Simulation summary

According to r²SCAN+rVV10, Pm-3m ZrIr3(100) on P63/mmc AuSn(10-10) has a work of separation of 3.15 J/m², a shortest distance across of 2.59 Å and a contact potential of 0.79 eV.
At the r²SCAN+rVV10 level, a V$_2$AlC(0001) [P6$_3$/mmc]/Ir$_3$Si$_4$(100) [Pnma] junction shows a work of separation of 4.49 J/m², a shortest distance across of 2.25 Å and a contact potential of 0.05 eV.
According to r²SCAN+rVV10, R-3m CaCN2(01-12) on P-3m1 BaMg2P2(0001) has a work of separation of 0.89 J/m², a shortest distance across of 2.13 Å and an interface dipole of -1.01 eV.
According to r²SCAN+rVV10, a CaHBr(001) [P4/nmm]/GdGaO$_3$(001) [Pnma] junction has a work of separation of 0.38 J/m², a shortest distance across of 3.08 Å and an interface dipole of -0.58 eV.
At the r²SCAN+rVV10 level, a ZrTe$_3$(001) [P2$_1$/m]/Ca$_2$V$_2$O$_7$(001) [P$\bar{1}$] junction (remark: this method failed a lab check: work of separation) shows a work of separation of 0.34 J/m².
At the r²SCAN+rVV10 level, Ag(001) on W-ended WC(0001) (tungsten carbide structure) shows a work of separation of 3.20 J/m², a work of adhesion (at most twice the metal's surface energy) of 2.59 J/m², a contact angle of 0 degrees and a spacing of 2.34 Å.
At the r²SCAN+rVV10 level, a Sn(100) [I4$_1$/amd]/YOF(0001) [R$\bar{3}$m] junction (remark: this method failed a lab check: work of separation) shows a work of separation of 0.32 J/m².
At the r²SCAN+rVV10 level, F-43m CdSe(110) on Pbcn AlTaO4(010) shows a work of separation of 0.57 J/m², a shortest distance across of 2.30 Å and an interface dipole of 0.12 eV.
At the r²SCAN+rVV10 level, an YGe(001) [Cmcm]/BaB$_2$O$_4$(11$\bar{2}$0) [R3c] junction (remark: this method failed a lab check: work of separation) shows a work of separation of 0.88 J/m².
At the r²SCAN+rVV10 level, Bi(0001) on a SrMoO$_4$(001) substrate (remark: this method failed a lab check: a work of adhesion's change between two substrates) shows a work of separation of 0.30 J/m² and a work of adhesion (at most twice the metal's surface energy) of 0.30 J/m².
According to r²SCAN+rVV10, a TaSi$_2$(10$\bar{1}$1) [P6$_4$22]/InNbO$_4$(010) [P2/c] junction (remark: this method failed a lab check: work of separation) has a work of separation of 1.71 J/m².
According to r²SCAN+rVV10, a Ca$_2$Ga$_2$O$_5$(010) [Ima2]/TlF(100) [Pbcm] junction has a work of separation of 0.42 J/m², a shortest distance across of 2.81 Å and an interface dipole of 0.25 eV.
According to r²SCAN+rVV10, I4/mmm MoSi2(001) on F-43m InP(110) (remark: this method failed a lab check: work of separation) has a work of separation of 1.41 J/m².
At the r²SCAN+rVV10 level, a CuTe(001) [Pmmn]/C(100) [Fd$\bar{3}$m] junction (remark: this method failed a lab check: work of separation) shows a work of separation of 0.35 J/m².
According to r²SCAN+rVV10, a ZrMo$_2$(100) [Fd$\bar{3}$m]/As(0001) [R$\bar{3}$m] junction has a work of separation of 3.28 J/m², a shortest distance across of 2.46 Å and a contact potential of -0.90 eV.
According to r²SCAN+rVV10, a MnO(100) [Fm$\bar{3}$m]/InP(110) [F$\bar{4}$3m] junction has a work of separation of 0.56 J/m², a shortest distance across of 2.66 Å and an interface dipole of -0.43 eV.
According to r²SCAN+rVV10, La(111) on a Ti-terminated Ti$_5$Si$_3$(10$\bar{1}$1) substrate has a work of separation of 2.73 J/m², a work of adhesion (at most twice the metal's surface energy) of 1.70 J/m², a contact angle of 0 degrees and a spacing of 2.00 Å.
According to r²SCAN+rVV10, V(110) on a CaF$_2$(111) substrate (remark: this method failed a lab check: a work of adhesion's change between two substrates) has a work of separation of 0.64 J/m², a work of adhesion (at most twice the metal's surface energy) of 0.64 J/m² and a contact angle of 141 degrees.
According to r²SCAN+rVV10, a Ti(10$\bar{1}$0) [P6$_3$/mmc]/BaTe$_2$(100) [I4/mcm] junction (remark: this method failed a lab check: work of separation) has a work of separation of 2.48 J/m².
At the r²SCAN+rVV10 level, an AgSbF$_6$(110) [Ia$\bar{3}$]/Si(110) [Fd$\bar{3}$m] junction shows a work of separation of 1.77 J/m², a shortest distance across of 1.62 Å and an interface dipole of 2.26 eV.
According to r²SCAN+rVV10, In(101) on a Nb-terminated Nb$_2$AlC(0001) substrate has a work of separation of 3.31 J/m², a work of adhesion (at most twice the metal's surface energy) of 1.03 J/m², a contact angle of 0 degrees and a spacing of 2.41 Å.
At the r²SCAN+rVV10 level, a Hf$_3$Ge$_2$(100) [P4/mbm]/Mg$_2$PN$_3$(100) [Cmc2$_1$] junction (remark: this method failed a lab check: work of separation) shows a work of separation of 2.18 J/m².
At the r²SCAN+rVV10 level, Pm-3m LaCd(100) on Fm-3m TiC(100) shows a work of separation of 2.18 J/m², a shortest distance across of 2.54 Å and a contact potential of -1.73 eV.
At the r²SCAN+rVV10 level, a MoSe$_2$(0001) [P6$_3$/mmc]/SrZnO$_2$(001) [Pnma] junction shows a work of separation of 0.55 J/m², a shortest distance across of 3.00 Å and an interface dipole of 0.09 eV.
According to r²SCAN+rVV10, a Sb$_2$TeSe$_2$(0001) [R3m]/Ca$_2$ZnN$_2$(001) [I4/mmm] junction has a work of separation of 0.58 J/m², a shortest distance across of 3.26 Å and an interface dipole of 2.04 eV.
According to r²SCAN+rVV10, an AgScO$_2$(01$\bar{1}$2) [R$\bar{3}$m]/Ca$_3$GeO(121) [Imma] junction has a work of separation of 1.65 J/m², a shortest distance across of 2.24 Å and an interface dipole of 0.82 eV.
According to r²SCAN+rVV10, Fm-3m GeTe(111) on P-3m1 CaZn2P2(0001) has a work of separation of 0.57 J/m², a shortest distance across of 2.51 Å and an interface dipole of -0.38 eV.
At the r²SCAN+rVV10 level, a Sr$_2$GeSe$_4$(100) [Ama2]/HoNiSb(110) [F$\bar{4}$3m] junction shows a work of separation of 1.40 J/m², a shortest distance across of 2.42 Å and an interface dipole of -0.48 eV.
According to r²SCAN+rVV10, C2/c SrGeO3(10-1) on P4/nmm LiOH(001) has a work of separation of 0.43 J/m², a shortest distance across of 1.52 Å and an interface dipole of 1.10 eV.
According to r²SCAN+rVV10, a PrHg(110) [Pm$\bar{3}$m]/GaAs(110) [F$\bar{4}$3m] junction (remark: this method failed a lab check: work of separation) has a work of separation of 1.87 J/m².
According to r²SCAN+rVV10, an AuI(001) [P4$_2$/ncm]/BaS(100) [Fm$\bar{3}$m] junction has a work of separation of 0.28 J/m², a shortest distance across of 3.39 Å and an interface dipole of 0.35 eV.
At the r²SCAN+rVV10 level, a WN(10$\bar{1}$0) [P$\bar{6}$m2]/TaNi$_2$(112) [I4/mmm] junction shows a work of separation of 3.16 J/m², a shortest distance across of 1.90 Å and a contact potential of 1.17 eV.